First-principles data

Within PBEsol, Ag4LaZn2 in I4/mmm, #139 is found to have an E_form of -0.21 eV/atom.
Ge2Ti2VZr in P-4m2, #115 was studied in r²SCAN+rVV10 (remark: doubtful: it includes the strain energy of another functional's geometry), where its E_form equals -0.54 eV/atom.
ordered NaIn0.5Ga0.5Te2 in I-42m, #121 was studied in PBEsol, where its E_form equals -0.49 eV/atom.
Within PBEsol, Co3Ni in Pm-3m, #221 is found to have an E_form of 0.00 eV/atom.
ordered Hg0.25Cd0.75S0.5Te0.5 in P3m1, #156 was studied in PBEsol, where its E_form equals -0.39 eV/atom.
Within PET-OMat-S (machine-learned potential), HfMo3N4 in Pm-3m, #221 is found to have an E_form of -0.56 eV/atom.
HfOSn in P3m1, #156 was studied in rVV10, where its E_form equals -1.59 eV/atom.
Within PET-OMat-S (machine-learned potential), Ge5Se5SnTe in P3m1, #156 is found to have an E_form of -0.23 eV/atom.